Computed values

CdHgZn2S4 [P3m1, no. 156], +1% biaxial strain parallel to (0001) by DFT (PBE) → energy relative to the unstrained structure 1.257 meV atom⁻¹, average in-plane normal stress (+ tensile, − compressive) 0.977 GPa
HfZrO4 [Pc, no. 7], biaxially strained by +1% in the (010) plane, cell otherwise fixed by r2SCAN meta-GGA → energy relative to the unstrained structure 2.952 meV atom⁻¹, average in-plane normal stress (+ tensile, − compressive) 4.072 GPa
delafossite ScCuO2 [R-3m, no. 166], shear strain of +1.5% between the [11-20] and [1-100] directions by rigid-ion Morse (force field) → energy relative to the unstrained structure 0.702 meV atom⁻¹, τ 1.179 GPa
Pb2Cd2SnTe5 [R3m, no. 160], biaxially strained by +1.5% in the (0001) plane, cell otherwise fixed by r2SCAN meta-GGA → energy relative to the unstrained structure 4.160 meV atom⁻¹, average in-plane normal stress (+ tensile, − compressive) 1.478 GPa
brannerite-type ZnV2O6 [C2/m, no. 12], -1.6% biaxial strain parallel to (001) by DFT (PBEsol) → energy relative to the unstrained structure 3.383 meV atom⁻¹, average in-plane normal stress (+ tensile, − compressive) -2.966 GPa
SnGeC14 [P-4m2, no. 115], -0.5% biaxial strain parallel to (001) by MACE-MPA-0 (machine-learned potential) → energy relative to the unstrained structure 0.494 meV atom⁻¹, average in-plane normal stress (+ tensile, − compressive) -2.165 GPa
AuAg3 [Pmmn], -2.4% uniaxial strain along [010] by DFT (PBEsol) (remark: doubtful) → energy relative to the unstrained structure 3.883 meV atom⁻¹
Cd2SeTe [R3m], -1% biaxial strain in the (0001) plane by bond-order (force field) → energy relative to the unstrained structure 1.129 meV atom⁻¹, average in-plane normal stress (+ tensile, − compressive) -0.686 GPa
cubic diamond (C), +1% biaxial strain parallel to (001) by Tersoff (force field) → energy relative to the unstrained structure 4.102 meV atom⁻¹, average in-plane normal stress (+ tensile, − compressive) 11.38 GPa
CaZnO2 [P3m1, no. 156], -3% biaxial strain parallel to (11-20) by rigid-ion Morse (force field) → energy relative to the unstrained structure 7.374 meV atom⁻¹, average in-plane normal stress (+ tensile, − compressive) -2.167 GPa
La3NbO7 [Cmcm, no. 63], -3% strain applied along the [100] axis by MACE-MPA-0 (machine-learned potential) → energy relative to the unstrained structure 7.654 meV atom⁻¹, uniaxial stress (+ tensile, − compressive) -5.186 GPa
Ba2BiTaO6 [R-3], +2% biaxial strain in the (0001) plane by DFT (PBE) → energy relative to the unstrained structure 8.306 meV atom⁻¹, average in-plane normal stress (+ tensile, − compressive) 4.228 GPa
4H-ZnS [P63mc], +1.6% biaxial strain in the (0001) plane by Stillinger-Weber (force field) → energy relative to the unstrained structure 2.899 meV atom⁻¹, average in-plane normal stress (+ tensile, − compressive) 1.472 GPa
InGaO3 [Cm, no. 8], +1.6% strain applied along the [001] axis by CHGNet 0.3.0 (machine-learned potential) → energy relative to the unstrained structure 1.069 meV atom⁻¹, uniaxial stress (+ tensile, − compressive) 1.442 GPa
Pt3Se4Te2 [P-3m1, no. 164], -0.75% biaxial strain parallel to (0001) by PBE+D3(BJ) → energy relative to the unstrained structure 1.312 meV atom⁻¹, average in-plane normal stress (+ tensile, − compressive) -1.317 GPa
LaLuO3 [P3m1, no. 156], +2% biaxial strain parallel to (0001) by WC → energy relative to the unstrained structure 8.959 meV atom⁻¹, average in-plane normal stress (+ tensile, − compressive) 5.020 GPa
Mo4Cr4CN7 [P3m1, no. 156], +1.6% biaxial strain parallel to (0001) by PET-MAD-S 1.6 (machine-learned potential) → energy relative to the unstrained structure 9.653 meV atom⁻¹, average in-plane normal stress (+ tensile, − compressive) 10.79 GPa
Hg2SeS [P-4m2, no. 115], -2.4% biaxial strain parallel to (100) by DFT-LDA → energy relative to the unstrained structure 7.899 meV atom⁻¹, average in-plane normal stress (+ tensile, − compressive) -1.975 GPa
Cs3RbPt2Cl12 [P-4m2, no. 115], shear strain of +6.75% between the [001] and [100] directions by r2SCAN meta-GGA → energy relative to the unstrained structure 3.670 meV atom⁻¹, τ 0.582 GPa
CoCu [P3m1, no. 156], -0.5% biaxial strain parallel to (0001) by PET-OMat-S (machine-learned potential) → energy relative to the unstrained structure 0.672 meV atom⁻¹, average in-plane normal stress (+ tensile, − compressive) -1.930 GPa
WMoO6 [P4/nmm, no. 129], -1% biaxial strain parallel to (001) by DFT (PBE) → energy relative to the unstrained structure 3.396 meV atom⁻¹, average in-plane normal stress (+ tensile, − compressive) -3.572 GPa
PtNi3GeSi3 [Pm, no. 6], +1.5% biaxial strain parallel to (010) by PET-MAD-S 1.6 (machine-learned potential) → energy relative to the unstrained structure 2.989 meV atom⁻¹, average in-plane normal stress (+ tensile, − compressive) 2.507 GPa
face-centered cubic Pt, -1% biaxial strain parallel to (001) by GFN1-xTB (tight binding) → energy relative to the unstrained structure 0.069 meV atom⁻¹, average in-plane normal stress (+ tensile, − compressive) -0.241 GPa
Bi2FeAlO6 [R3, no. 146], biaxially strained by +2% in the (0001) plane, cell otherwise fixed by PET-OMat-S (machine-learned potential) (remark: not the ground state) → energy relative to the unstrained structure 10.26 meV atom⁻¹, average in-plane normal stress (+ tensile, − compressive) 6.398 GPa
β-CrPO4, +1.5% biaxial strain parallel to (001) by MACE-MPA-0 (machine-learned potential) (remark: not the ground state) → energy relative to the unstrained structure 4.263 meV atom⁻¹, average in-plane normal stress (+ tensile, − compressive) 4.138 GPa
10H-SiC [P3m1, no. 156], +3.6% biaxial strain parallel to (0001) by MEAM (force field) → energy relative to the unstrained structure 47.87 meV atom⁻¹, average in-plane normal stress (+ tensile, − compressive) 19.21 GPa
Fe13Co3 [P4/mmm, no. 123], -1.5% biaxial strain parallel to (001) by SevenNet-0 (machine-learned potential) → energy relative to the unstrained structure 1.250 meV atom⁻¹, average in-plane normal stress (+ tensile, − compressive) -1.011 GPa
GeSiO4 [C2, no. 5], +2.4% biaxial strain parallel to (001) by MACE-MPA-0 (machine-learned potential) → energy relative to the unstrained structure 3.859 meV atom⁻¹, average in-plane normal stress (+ tensile, − compressive) 1.507 GPa
rock-salt ZnO [Fm-3m], +1% biaxial strain in the (001) plane by rigid-ion Morse (force field) → energy relative to the unstrained structure 1.904 meV atom⁻¹, average in-plane normal stress (+ tensile, − compressive) 3.274 GPa
CsRbZrF6 [P-3m1], -0.75% uniaxial strain along [1-100] by r2SCAN meta-GGA → energy relative to the unstrained structure 0.162 meV atom⁻¹, uniaxial stress (+ tensile, − compressive) -0.246 GPa
HfSn2SSe5, nanosheet, +1% uniaxial strain along the shortest lattice vector by DFT (PBE) → energy relative to the unstrained structure 0.762 meV atom⁻¹, 2D uniaxial stress σ (positive in tension) 0.592 N/m
MgZnO2 [P3m1, no. 156], biaxially strained by +1.5% in the (0001) plane, cell otherwise fixed by LDA+U → energy relative to the unstrained structure 4.234 meV atom⁻¹, average in-plane normal stress (+ tensile, − compressive) 4.811 GPa